Calculated properties

HSE06 + one-dimensional multiphonon theory gives a cobalt-for-hafnium substitution in m-hafnium(IV) oxide (net spin 4 μB at charge -1 and 3 μB at charge -2) (remark: the host also self-traps holes; from an extrapolated curve; other routes probably dominate; depends on where the coupling is taken; such values missed their lab check badly, and real capture can be far faster) a direct multiphonon capture cross-section at 300 K (hole capture at charge -2) of 3.8e-18 cm², a direct multiphonon capture cross-section at 150 K (hole capture at charge -2) of 1.8e-18 cm², a direct multiphonon capture cross-section at 450 K (hole capture at charge -2) of 1.2e-17 cm², a direct multiphonon capture coefficient at 300 K (hole capture at charge -2) of 2.5e-11 cm³/s and an activation energy of the capture cross-section near 300 K (hole capture at charge -2) of 0.06 eV.